{"compound": "underdense amorphous InGaZnO4 of density 4.75 g/cm³", "system": "O atom (neighbours Ga at 1.86 Å (which has 4 O), Zn at 2.06 Å (3 O), Zn at 2.09 Å (4 O), In at 2.20 Å (4 O); 6.91 Å from the defect) at an O vacancy (charge +1; the missing O was bonded to 1 In, 1 Ga and 2 Zn; nearest metals Ga at 2.0 Å, In at 2.1 Å, Zn at 2.7 Å, Zn at 2.8 Å and In at 3.3 Å)", "method": "r²SCAN", "remark": "not checked against measurements; a learned potential made the glass; this form is never the stable one in HSE06", "isotropic ¹⁷O hyperfine coupling [MHz]": -69.7, "principal ¹⁷O hyperfine value (smallest in size) [MHz]": -60.2, "principal ¹⁷O hyperfine value (middle in size) [MHz]": -60.3, "principal ¹⁷O hyperfine value (largest in size) [MHz]": -88.4}
{"compound": "HfO2", "space_group": "Pca21", "system": "W on Hf's site, charge -1, spin 3/2, about C1 symmetry", "method": "HSE06", "remark": "the electron may be partly the host's own", "net spin on all the Hf atoms [electrons]": 0.14, "net spin on all the O atoms [electrons]": 0.63, "net spin on all the W atoms [electrons]": 2.24}